Simulation summary

Q: What does PBEsol give for O4 Ta1 Y1 [I4$_1$/amd, No. 141]?
A: The static refractive index n(0) averaged over directions is 1.988 and the double refraction (n$_e$ − n$_o$) is 0.136.

Task: estimate the PBEsol result for In1 N3 Sc2 [P$\bar{3}$m1, No. 164].
Answer: static refractive index n(0) averaged over directions 3.090 and double refraction (n$_e$ − n$_o$) -0.064

Q: What does PBEsol give for Mg2 Sb2 Sr1 [P$\bar{3}$m1, No. 164]?
A: The static refractive index n(0) averaged over directions is 3.201.

Task: estimate the PBEsol result for O1 P2 Si2 [Cmc2$_1$, No. 36].
Answer: static refractive index n(0) averaged over directions 2.824